Hf$_{3}$CuO(010) slab (space group Cmcm) | r2SCAN | non-dissociative N$_{2}$ adsorption energy with the r2SCAN functional -3.38 eV